Simulation summary

DFT (r2SCAN) run on Sn2Zn4Sc3 in C2/m, no. 12 finished: density of states at the Fermi level = 0.47 per eV per atom
DFT (r2SCAN) run on Sn2Pt5Rh in Pbam, no. 55 finished: volume per atom = 16.1 Å³ per atom
DFT (r2SCAN) run on Pt2Pd2Ta3 in Cmmm, no. 65 finished: 5d-projected local density of states at the Fermi level per eV per tantalum atom = 0.79, 4d-projected local density of states at the Fermi level per eV per palladium atom = 0.24, 5d-projected local density of states at the Fermi level per eV per platinum atom = 0.21
hybrid DFT (HSE06) run on Bi2Sn2Hg in P4/mbm, no. 127 finished: calculated VBM–CBM gap = 0.00 eV
DFT (r2SCAN) run on GaInZn11 in C2/m, no. 12 finished: gallium 4s occupation number per atom = 1.6, centroid of the occupied Ga 4s PDOS (E_F = 0) = -6.46 eV, gallium 4p occupation number per atom = 3.2, centroid of the occupied Ga 4p PDOS (E_F = 0) = -3.95 eV
r²SCAN+rVV10 run on NbBS in P-3m1, no. 164 finished: average Bader volume of Nb = 11.6 Å³, average Bader volume of B = 8.7 Å³, average Bader volume of S = 22.0 Å³
DFT (r2SCAN) run on InNi12Mn3 in P4/mmm, no. 123 finished: volume per atom = 11.6 Å³ per atom
r²SCAN+U run on VZnSiO5 in P-1, no. 2 finished: second-order elastic constant C24 = 18.6 GPa, second-order elastic constant C25 = 9.8 GPa, second-order elastic constant C26 = -23.4 GPa, second-order elastic constant C34 = 2.6 GPa, second-order elastic constant C35 = -12.1 GPa, second-order elastic constant C36 = 4.0 GPa
DFT (r2SCAN) run on WBiNaTeO8 in I-4, no. 82 finished: CBM effective mass = 2.60 m_e
DFT (r2SCAN) run on In4NiY in Cmcm, no. 63 finished: 450 nm reflectance = 61 %, 550 nm reflectance = 62 %, 633 nm reflectance = 62 %, 650 nm reflectance = 62 %
DFT (r2SCAN) run on Cr2NiRh6 in C2/m finished: average Cr Bader charge = 0.99 e, average Ni Bader charge = 0.02 e, average Rh Bader charge = -0.33 e
r²SCAN + SOC run on Cs2Tl2TeSe2 in C2/m finished: valence-band spin splitting = 0.00 meV, linear-in-k valence-band spin-splitting parameter = 0.00 eV Å, spin-orbit-induced spin splitting in the conduction band = 0.00 meV, conduction-band spin-splitting coefficient α = 0.00 eV Å
DFT (r2SCAN) run on AlAuS2 in Cc, no. 9 finished: principal EFG component V_zz at the Al site = 0.94 ×10²¹ V/m², quadrupole asymmetry parameter for aluminum = 0.34, magnitude of C_Q(Al) = 3.34 MHz, highest nuclear quadrupole resonance frequency of aluminum = 0.981 MHz
DFT (r2SCAN) run on HfAu4Al2 in R-3m finished: principal EFG component V_zz at the Hf site = -8.66 ×10²¹ V/m², quadrupole asymmetry parameter for hafnium = 0.00, magnitude of C_Q(Hf) = 706 MHz, highest nuclear quadrupole resonance frequency of hafnium = 151 MHz, principal EFG component V_zz at the Al site = 1.04 ×10²¹ V/m², quadrupole asymmetry parameter for aluminum = 0.00
r²SCAN + SOC run on NbBa2O3N in Cmcm, no. 63 finished: valence-band spin splitting = 0.00 meV, linear-in-k valence-band spin-splitting parameter = 0.00 eV Å, spin-orbit-induced spin splitting in the conduction band = 0.00 meV, conduction-band spin-splitting coefficient α = 0.00 eV Å
r²SCAN + SOC run on Fr2PoBr4Cl2 in I4/mmm, no. 139 finished: valence-band spin splitting = 0.00 meV, linear-in-k valence-band spin-splitting parameter = 0.00 eV Å, spin-orbit-induced spin splitting in the conduction band = 0.00 meV, conduction-band spin-splitting coefficient α = 0.00 eV Å
DFT (r2SCAN) run on Sn4In2Ir4Ca in I-42m, no. 121, iridium-193 Mössbauer spectra finished: chemical isomer shift of Ir relative to iridium metal = -0.67 mm/s
DFT (r2SCAN) run on GaTi7N2 in Fm-3m, no. 225 finished: volume per atom = 14.1 Å³ per atom
DFT (r2SCAN) run on Pd3Ni3Ge2Si in P-62m, no. 189 finished: principal EFG component V_zz at the Si site = -1.40 ×10²¹ V/m², quadrupole asymmetry parameter for silicon = 0.00
hybrid DFT (HSE06) run on RhSnRuO6 in P42nm finished: calculated VBM–CBM gap = 1.20 eV
DFT (r2SCAN) run on PtIrLa2 in P21/m, no. 11 finished: lightness in the CIE L*a*b* color space = 79, color coordinate a* = -1, CIELAB yellow-blue coordinate b* = -1, C* (CIELAB color) = 2
DFT (r2SCAN) run on Pt3Pd3Mn2 in Pmmm, no. 47 finished: nearest-neighbour Mn–Pd distance = 2.76 Å, nearest-neighbour Pd–Pt distance = 2.76 Å, smallest platinum–platinum separation d_min = 2.76 Å
r²SCAN+rVV10 run on TaAgK2S4 in Fddd, no. 70 finished: average K Bader charge = 0.84 e, average Ag Bader charge = 0.31 e, average Ta Bader charge = 1.99 e, average S Bader charge = -1.00 e
DFT (r2SCAN) run on Ga7Ag5Sr in Imm2, no. 44 finished: 4d-projected local density of states at the Fermi level per eV per strontium atom = 0.37, 4d-projected local density of states at the Fermi level per eV per silver atom = 0.054, 4s-projected local density of states at the Fermi level per eV per gallium atom = 0.086, 4p-projected local density of states at the Fermi level per eV per gallium atom = 0.27
r²SCAN+rVV10 run on K3RuBr6 in P21/c finished: nearest-neighbour Ru–Br distance = 2.52 Å, nearest-neighbour K–Br distance = 3.13 Å
DFT (r2SCAN) run on EuV2Al20 in Fd-3m finished: shear modulus μ = 68.8 GPa, E = 167 GPa, Poisson coefficient = 0.21, ρ = 3.51 g/cm^3, bulk modulus under hydrostatic loading = 97.5 GPa, elastic anisotropy index Aᵁ = 0.05
r²SCAN+rVV10 run on ZrLi2Rb2Se4 in C2/m, no. 12 finished: principal EFG component V_zz at the Rb site = -3.20 ×10²¹ V/m², quadrupole asymmetry parameter for rubidium = 0.19, magnitude of C_Q(Rb) = 10.3 MHz, highest nuclear quadrupole resonance frequency of rubidium = 5.19 MHz, principal EFG component V_zz at the Li site = -0.033 ×10²¹ V/m², quadrupole asymmetry parameter for lithium = 0.52
r²SCAN+U shifted to the HSE06 gap run on MnWO3F2 in Cmcm finished: n_a(589 nm) = 1.94, index of refraction along b at a wavelength of 589 nm = 1.89, refractive index at 589 nm for light polarized along c = 1.99
r²SCAN+U+rVV10 run on Co2LaRbCl8 in R-3, no. 148 finished: conduction-band density-of-states effective mass = 25 m_e, effective density of states in the conduction band at 300 K = 3.2e+21 cm^-3, separation between the lowest conduction band and the next one of the same spin = 0.19 eV, hole effective mass = 7.9 m_e, hole DOS effective mass = 11 m_e, hole effective density of states (Nv) at 300 K = 9.3e+20 cm^-3
r²SCAN+rVV10 run on Tl3K2RbBr6 in C2/m, no. 12 finished: average Rb Bader charge = 0.83 e, average K Bader charge = 0.84 e, average Tl Bader charge = 0.67 e, average Br Bader charge = -0.75 e
DFT (r2SCAN) run on Zn5NiTi4 in P4/mmm, no. 123 finished: spectral position of the reflectivity minimum = 510 nm, R at the reflectance dip = 47 %
DFT (r2SCAN) run on SnAlNb6 in Amm2, no. 38 finished: lightness in the CIE L*a*b* color space = 79, color coordinate a* = 1, CIELAB yellow-blue coordinate b* = 3, C* (CIELAB color) = 3